Simulation summary

We ran HSE06 on r²SCAN geometries on a Zn atom (bonded to 4 O; 3.62 Å from the defect) (the higher in coupling of 2 such) at interstitial H (charge -1; as H on metal; nearest metals Zn at 1.7 Å, Zn at 1.7 Å, Zn at 2.6 Å, Zn at 2.7 Å and Zn at 2.9 Å) in a-In-Zn-O (cation ratio In:Zn = 1:2) (remark: such values missed their lab check; a learned potential made the glass; usually not the lowest form at this charge; includes a lasting rearrangement of the glass) and found that its ⁶⁷Zn NQCC (C_Q) is 11.2 MHz.

When a Zn atom (bonded to 4 O; 3.91 Å from the defect) at an O vacancy with one H 2.3 Å away (charge -1; as H on metal; the missing O was bonded to 1 Ga and 3 Zn; the metals nearest to the vacant site are Zn at 1.3 Å, Ga at 1.5 Å, Zn at 2.0 Å, Zn at 2.4 Å and Zn at 3.5 Å) in a-Ga-Zn-O (cation ratio Ga:Zn = 1:5) is calculated with r2SCAN (remark: such values missed their lab check; a learned potential made the glass; metals trap two of the electrons, and in HSE06 such forms are almost never as stable as charge +1), the ⁶⁷Zn NQCC (C_Q) is -14.3 MHz and the η_Q is 0.48.

We ran HSE06 on r²SCAN geometries on a Zn atom (with a share of the trapped electrons; neighbours O at 1.95, 1.95 and 2.25 Å; nearest metal Zn at 2.35 Å; 2.14 Å from the defect) at an O vacancy holding one H (charge -1; as H on metal; the missing O was bonded to 1 In and 3 Zn; nearest metals Zn at 1.9 Å, Zn at 2.0 Å, Zn at 2.1 Å, In at 2.6 Å and Zn at 3.1 Å) in a-In-Zn-O (cation ratio In:Zn = 1:5) (remark: such values missed their lab check; a learned potential made the glass; metals trap two of the electrons, and in HSE06 such forms are almost never as stable as charge +1) and found that its ⁶⁷Zn NQCC (C_Q) is 33.2 MHz and its η_Q is 0.85.

We ran HSE06 on r²SCAN geometries on a Zn atom (bonded to 4 O at 1.94 to 2.04 Å) in a-Ga-Zn-O (cation ratio Ga:Zn = 2:1) (sample 4, generated by quenching, no defect introduced) (remark: such values missed their lab check; a learned potential made the glass) and found that its ⁶⁷Zn NQCC (C_Q) is -17.5 MHz.

We ran LAK on r²SCAN geometries on a Zn atom (bonded to 4 O and 1 H; to 4 O without the defect; 1.71 Å from the defect) at an O vacancy with one H 2.1 Å away (charge -1; as H on metal; the missing O was bonded to 2 In and 2 Zn; the metals nearest to the vacant site are Zn at 1.7 Å, In at 2.0 Å, Zn at 2.3 Å, In at 2.6 Å and Zn at 2.6 Å) in a-In-Zn-O (cation ratio In:Zn = 1:3) (remark: such values missed their lab check; a learned potential made the glass; it may ionize in a larger cell; metals trap two of the electrons, and in HSE06 such forms are almost never as stable as charge +1) and found that its ⁶⁷Zn NQCC (C_Q) is 26.5 MHz.

We ran LAK on r²SCAN geometries on a Zn atom (bonded to 4 O; 3.84 Å from the defect) at interstitial H (charge +1; as a hydroxyl; nearest metals Zn at 2.4 Å, Zn at 2.5 Å, Zn at 2.6 Å, Zn at 3.2 Å and Zn at 3.2 Å) in a-Ga-Zn-O (cation ratio Ga:Zn = 1:2) (remark: such values missed their lab check; a learned potential made the glass) and found that its ⁶⁷Zn NQCC (C_Q) is 33.2 MHz.

We ran HSE06 on r²SCAN geometries on a Zn atom (bonded to 4 O; 3.68 Å from the defect) at an O vacancy (charge +2; the missing O was bonded to 1 In, 1 Ga and 2 Zn; nearest metals Zn at 1.9 Å, Zn at 2.2 Å, Ga at 2.4 Å, In at 2.6 Å and Zn at 3.1 Å) in a-InGaZnO (In:Ga:Zn = 5:1:6) (remark: such values missed their lab check; a learned potential made the glass) and found that its ⁶⁷Zn NQCC (C_Q) is 29.1 MHz.

When a Zn atom (bonded to 4 O; 3.71 Å from the defect) at interstitial H (charge -1; as H on metal; nearest metals Zn at 1.7 Å, Zn at 1.7 Å, Zn at 3.1 Å, Zn at 3.1 Å and Zn at 3.3 Å) in a-InGaZnO (In:Ga:Zn = 1:3:6) is calculated with HSE06 on r²SCAN geometries (remark: such values missed their lab check; a learned potential made the glass; usually not the lowest form at this charge), the ⁶⁷Zn NQCC (C_Q) is 11.7 MHz.

We ran HSE06 on r²SCAN geometries on a Zn atom (bonded to 5 O; 2.81 Å from the defect) at interstitial H (charge +1; as a hydroxyl; nearest metals In at 2.7 Å, In at 2.8 Å, Zn at 2.8 Å, Zn at 2.8 Å and Ga at 3.1 Å) in a-InGaZnO (In:Ga:Zn = 2:1:3) (remark: such values missed their lab check; a learned potential made the glass; includes a lasting rearrangement of the glass) and found that its ⁶⁷Zn NQCC (C_Q) is -24.9 MHz.

We ran HSE06 on r²SCAN geometries on a Zn atom (bonded to 4 O at 1.91 to 2.22 Å) in a-Ga-Zn-O (cation ratio Ga:Zn = 1:1) (sample 6, generated by quenching, no defect introduced) (remark: such values missed their lab check; a learned potential made the glass) and found that its ⁶⁷Zn NQCC (C_Q) is 30.8 MHz.